| Crystal | Case | Theory | Remark | Result |
|---|---|---|---|---|
| SiH₂I adsorbed on the Si-terminated TaSi₂(101̄2) surface pre-covered by 6.5 I nm⁻² | 1.53 nm² cell | rev-vdW-DF2 | this method missed its lab check on clean surfaces; the surface itself rearranges; the layer rearranges into a higher form than its reference, and a lower one may exist; the search may have missed a lower arrangement of the layer | energy of formation from SiH₄(g), HI(g) and H₂(g) -0.30 eV; shift in adsorption energy vs. the clean surface (positive if weaker) 1.47 eV |
| NH₂NH on Rh(211) in the presence of preadsorbed Cp (1.7 × 10¹⁴ cm⁻²) | 1.78 nm² cell | RPBE//rev-vdW-DF2 | the same calculation in rev-vdW-DF2 missed its lab check on clean surfaces; the search may have missed a lower arrangement of the layer | formation energy relative to NH₃(g) and H₂(g) 1.38 eV |
| adsorbed SiH₂N(C(CH₃)(NCH₃))(CH₃) on Ni/Si-terminated (010) NiSi (b < a < c) | - | RPBE//rev-vdW-DF2 | the same calculation in rev-vdW-DF2 missed its lab check | energy of formation from CH₄(g), NH₃(g), SiH₄(g) and H₂(g) 4.58 eV |
| SiH2CH3 adsorbed on Si-terminated Mo3Si(110) precovered with 17.7 Mo per nm² | 1.35 nm² cell | r2SCAN+rVV10//rev-vdW-DF2 | the same calculation in rev-vdW-DF2 missed its lab check on clean surfaces; an adsorbed state may be short-lived | energy of formation from CH₄(g), SiH₄(g) and H₂(g) -1.87 eV; shift in adsorption energy vs. the clean surface (positive if weaker) -0.67 eV |